Simulation summary

| compound | case | theory | remark | result |
|---|---|---|---|---|
| (2×1)-reconstructed Si(100) carrying one F on every dimer atom | etch step F2(g) → F (on a further Si) + F (on the site's own Si and its neighbour Si), with the surface's Si-Si parted (the first reaction of F2 near the Si-O back bond of (*O)(*Si)(*SiF)SiF; O inserted in one of its back bonds), 1.18 nm² surface cell | RPBE//r²SCAN+rVV10 | r2SCAN+rVV10 missed its lab check on barriers; another bond may react more easily | reaction barrier with respect to the adsorbed reactant 0.03 eV; transition-state energy relative to the separated reactants 0.17 eV; reverse barrier 5.92 eV; effective activation energy E$_a$,eff (largest uphill climb from any state to a later one) 0.17 eV |
| methylated amorphous SiO$_2$ with 2.8 Si-CH$_3$/nm² and 1.4 OH/nm² (model of SiOCH) | reaction benzotriazole → C6H4N3* + H* (by N-H scission, opening one of the surface's Si-O bonds), 1.45 nm² supercell | optB88-vdW//r²SCAN+rVV10 | r2SCAN+rVV10 missed its lab check on barriers; one patch of a glass that a learned potential made; the slab may have a lower form | energy barrier with respect to the adsorbed state 1.86 eV; transition-state energy relative to the separated reactants 0.81 eV |